TaCoSr4O8 in Cmmm
functional: HSE06 hybrid DFT
ε_inf: 4.16
refractive index n: 2.04
birefringence magnitude: 0.003
sub-bandgap reflectance: 0.117
electronic polarizability volume: 23.1 Å³ per formula unit

Zn2MgO3 in Cc
functional: r2SCAN meta-GGA
Mg phonon band center: 360 1/cm
Zn phonon band center: 185 1/cm
O phonon band center: 453 1/cm

Rb2UO2Cl4·2H2O in P-1, n-type carriers
functional: r2SCAN + SOC
remark: The electrons are so heavy that they may hop rather than move in bands, which the calculation assumes
maximum power factor per unit relaxation time (PF/τ) at 300 K: 0.20 ×10¹⁰ W/(m K² s)
maximum power factor per unit relaxation time (PF/τ) at 600 K: 0.11 ×10¹⁰ W/(m K² s)
maximum power factor per unit relaxation time (PF/τ) at 900 K: 0.080 ×10¹⁰ W/(m K² s)

IrAlScO6 in P-31c, at T = 600 K
functional: r2SCAN meta-GGA
cubic anharmonic force as a percentage of the harmonic force at classical thermal displacements: 19
four-phonon scattering as a percentage of all scattering of heat-carrying phonons: 5
percentage contribution of tunneling to thermal conductivity: 8

CaGeSeO6 in P312
functional: r2SCAN meta-GGA
remark: signs depend on the cell's orientation
electronic part of the linear electro-optic coefficient r22: 0.39 pm/V
electronic part of the linear electro-optic coefficient r41: 0.00 pm/V

AlInMgO4 in P4122
functional: r2SCAN meta-GGA
r.m.s. amplitude of thermal vibration of O along the c-axis at T = 298 K: 0.071 Å
u_rms of O perpendicular to c at 298 K: 0.069 Å

ScAgCaF6 in P42nm, n-type carriers
functional: r2SCAN + SOC
thermoelectric power (TEP) at 600 K with doping of 1e+18 per cubic centimetre: -534 μV/K
thermoelectric power (TEP) at 600 K with doping of 1e+19 per cubic centimetre: -337 μV/K
thermoelectric power (TEP) at 600 K with doping of 1e+20 per cubic centimetre: -156 μV/K
thermoelectric power (TEP) at 600 K with doping of 1e+21 per cubic centimetre: -37 μV/K

BiInTe in Pnma
functional: HSE06 + SOC
intrinsic σ/τ along the a axis at 300 K: 0.0028 ×10¹⁸ per Ω m s
intrinsic σ/τ along the a axis at 600 K: 0.25 ×10¹⁸ per Ω m s
intrinsic σ/τ along the a axis at 900 K: 1.3 ×10¹⁸ per Ω m s
σ_b/τ (undoped, 300 K): 0.0019 ×10¹⁸ per Ω m s
σ_b/τ (undoped, 600 K): 0.20 ×10¹⁸ per Ω m s
σ_b/τ (undoped, 900 K): 1.4 ×10¹⁸ per Ω m s

UKSi2O7 in P4/mbm
functional: r2SCAN+U and HSE06
strongest infrared line wavenumber: 924 1/cm
integrated IR intensity (strongest peak): 3547 km/mol
total infrared absorption intensity: 12217 km/mol
maximum polar LO phonon wavenumber: 1224 1/cm

BaGeTeO6 in P312
functional: r2SCAN meta-GGA
remark: signs depend on the cell's orientation
SHG tensor component d22: -1.19 pm/V

Mo3Bi10O24 in C2
functional: r2SCAN meta-GGA
remark: signs depend on the cell's orientation
e14 component of the piezoelectric stress tensor: -0.30 C/m2
e16 component of the piezoelectric stress tensor: 0.04 C/m2
e21 component of the piezoelectric stress tensor: -0.15 C/m2
e22 component of the piezoelectric stress tensor: -0.41 C/m2
e23 component of the piezoelectric stress tensor: -0.08 C/m2
e25 component of the piezoelectric stress tensor: 0.16 C/m2

SrLaMnTaO6 in Pc
functional: r2SCAN+U and HSE06
remark: signs depend on the cell's orientation
e11 component of the piezoelectric stress tensor: -0.29 C/m2
e12 component of the piezoelectric stress tensor: -0.04 C/m2
e13 component of the piezoelectric stress tensor: -0.08 C/m2
e15 component of the piezoelectric stress tensor: 0.18 C/m2
e24 component of the piezoelectric stress tensor: -0.33 C/m2
e26 component of the piezoelectric stress tensor: -0.16 C/m2